## MoNi20Zn2B6 in Fm-3m, (111) surface
RPBE results
adsorption energy of whole H2 in RPBE: -0.37 eV